## Pt2NiCu2Al7 [#8]
PET-OMat-S (machine-learned potential) results
formation energy from the elements: -0.47 eV per atom

## MnCoFe2Pt4Pd2Ni2 [Pm]
MACE-MPA-0 (machine-learned potential) results
formation energy from the elements: -0.10 eV per atom

## CoPt3Al4 [#146]
r²SCAN results
formation energy from the elements: -0.89 eV per atom

## RuSnSe [#14]
MS1 results
remark: doubtful: it includes the strain energy of another functional's geometry
formation energy from the elements: -0.22 eV per atom

## Al2S3 [I41md]
GGA-PBEsol results
formation energy from the elements: -1.04 eV per atom
measured: Al2S3 (P61): formation enthalpy -724 kJ/mol (single crystal, 298 K)

## La4Cs4SeS3Te4 [#160]
GGA-PBEsol results
formation energy from the elements: -1.66 eV per atom

## InGaWO6 [#113]
r2SCAN+rVV10 results
formation energy from the elements: -2.14 eV per atom

## PdPt6 [#12]
GGA-PBEsol results
formation energy from the elements: -0.01 eV per atom